formula & system & theory & remark & result \\
\hline
bare Mo(110) & C atom (bonded to 3 H and N; one of 6 alike) of intact adsorbed Al(NMe2)3, coverage 0.89 per nm² & RPBE ΔSCF on r2SCAN+rVV10 geometries & its lab check passed, but had no case like this & core-level C 1s binding energy (from the Fermi level, calibrated to one measured line) 285.61 eV \\
bare Cu(111) & C atom (bonded to 3 H and C; one of 4 alike) of intact adsorbed Zr(NEtMe)4, coverage 0.67 per nm² & RPBE ΔSCF on r2SCAN+rVV10 geometries & its lab check passed, but had no case like this; the hole is probably overscreened in this small cell; a charge-transfer final state, so the main line may lie higher & core-level C 1s binding energy (from the Fermi level, calibrated to one measured line) 285.64 eV \\
hydroxylated monoclinic HfO2(001), with 7.6 bridging OH per nm² & C atom (in C8H24N4Ta; bonded to 3 H and N; one of 8 alike) of the adsorbed product of the step O-H* + Ta(NMe2)5 → O-Ta(NMe2)4* + HNMe2, coverage 0.95 per nm² & HSE06 ΔSCF on r2SCAN+rVV10 geometries & its lab check passed, but had no case like this; the product may have lower forms & core-level C 1s binding energy (from the vacuum level of the adsorbate-free surface, calibrated to one measured line) 290.52 eV \\
clean (111) surface of iridium & C atom (bonded to 2 C and Co, and to Ir of the surface) of intact adsorbed dicobalt hexacarbonyl tert-butylacetylene, surface coverage 0.63 nm⁻² & RPBE ΔSCF on r2SCAN+rVV10 geometries & its lab check passed, but had no case like this; partly dissociated, with a bond stretched by over 18%; at best metastable, as a reacted form is lower & core-level C 1s binding energy (from the Fermi level, calibrated to one measured line) 283.72 eV \\
(2×1)-reconstructed Si(100) surface with one Si–OH and one Si–H per dimer, all Si–OH on the same side of the row & C atom (in a molecule with no bond to the surface; bonded to 3 H and S) of intact adsorbed MeSO3H, surface coverage 0.85 nm⁻² & HSE06 ΔSCF on r2SCAN+rVV10 geometries & its lab check passed, but had no case like this; the surface is metastable, as it has a lower form; at best metastable, as a reacted form is lower & core-level C 1s binding energy (from the vacuum level of the adsorbate-free surface, calibrated to one measured line) 291.12 eV \\
(2×1)-reconstructed Ge(100) surface with one Ge–OH and one Ge–H per dimer, all Ge–OH on the same side of the row & C atom (in C4H13N2Si; bonded to 3 H and N; one of 4 alike) of the adsorbed product of the step O-H* + SiH(NMe2)3 → O-SiH(NMe2)2* + HNMe2, surface coverage 0.78 nm⁻² & HSE06 ΔSCF on r2SCAN+rVV10 geometries & its lab check passed, but had no case like this; the product may have lower forms & core-level C 1s binding energy (from the vacuum level of the adsorbate-free surface, calibrated to one measured line) 290.59 eV \\
bare In0.5Ga0.5As(110) surface & C atom (bonded to 3 H and N; one of 4 alike) of intact adsorbed SiMe2(NMe2)2, surface coverage 0.69 nm⁻² & r2SCAN ΔSCF on r2SCAN+rVV10 geometries & its lab check passed, but had no case like this; the alloy is an ordered stand-in & core-level C 1s binding energy (from the vacuum level of the adsorbate-free surface, calibrated to one measured line) 290.84 eV \\
β-Si3N4(0001) surface with 6.0 NH2 and 6.0 NH groups per nm² & C atom (in C9H24N3Zr; bonded to 3 H and C; one of 3 alike) of the adsorbed product of the step N-H* + Zr(NEtMe)4 → N-Zr(NEtMe)3* + HNEtMe, surface coverage 0.67 nm⁻² & PBEsol ΔSCF on r2SCAN+rVV10 geometries & its lab check passed, but had no case like this; the product may have lower forms & core-level C 1s binding energy (from the vacuum level of the adsorbate-free surface, calibrated to one measured line) 288.87 eV \\
bare amorphous Al2O3 & C atom (bonded to 2 H, C and Zn, and to Al of the surface) of intact adsorbed ZnEt2, coverage 0.90 per nm² & HSE06 ΔSCF on r2SCAN+rVV10 geometries & its lab check passed, but had no case like this; one small patch, and a learned potential made the glass; at best metastable, as a reacted form is lower; a bond of the surface opens & core-level C 1s binding energy (from the vacuum level of the adsorbate-free surface, calibrated to one measured line) 289.80 eV \\
clean (110) surface of tungsten & C atom (bonded to 3 H and Al, and to W of the surface) of intact adsorbed AlMe2Cl, surface coverage 0.88 nm⁻² & RPBE ΔSCF on r2SCAN+rVV10 geometries & its lab check passed, but had no case like this; at best metastable, as a reacted form is lower & core-level C 1s binding energy (from the Fermi level, calibrated to one measured line) 283.41 eV \\
clean diamond C(100)(2×1), symmetric-dimer reconstruction & surface C atom (bonded to H and 3 C; 0.1 Å above the adsorbate-free surface's top heavy atom) beside reacted EtOH (split into C2H5O (on C) and H (on C)), surface coverage 0.99 nm⁻² & r2SCAN ΔSCF on r2SCAN+rVV10 geometries & other products may be lower & core-level C 1s binding energy (from the vacuum level of the adsorbate-free surface, calibrated to one measured line) 290.44 eV; core-level C 1s binding-energy shift (relative to the substrate's own line) -0.52 eV; initial-state part of the C 1s shift (relative to the substrate's own line) -0.67 eV; final-state (screening) part of the C 1s shift (relative to the substrate's own line) 0.15 eV \\
hydroxylated w-ZnO(0001) with a bridging OH coverage of 5.6 nm⁻² & C atom (bonded to 2 H and C, and to O of the surface) of intact adsorbed C2H4, surface coverage 0.92 nm⁻² & r2SCAN ΔSCF on r2SCAN+rVV10 geometries & the slab has an unscreened polarization field; the slab's own field lowers the top's lines by roughly 0.2 eV against the substrate's; a bond of the surface opens & core-level C 1s binding energy (from the vacuum level of the adsorbate-free surface, calibrated to one measured line) 289.42 eV \\